Task: estimate the DFT-r2SCAN result for rhombohedral SrCa6O(PO4)4 [#166].
Answer: hole eff. mass (ab plane) 9.8 m₀

Q: What does DFT-r2SCAN give for rhombohedral LiErSe2 [#166]?
A: The valence-band separation Ev1 − Ev2 is 0.00 eV.

Task: estimate the DFT-r2SCAN result for TaRhPt2 [Amm2].
Answer: cell volume per atom 15.2 Å³ per atom

Task: estimate the r2SCAN+rVV10 result for PbC12N4H10Br2 [P-1].
Answer: enthalpy of formation -0.04 eV atom⁻¹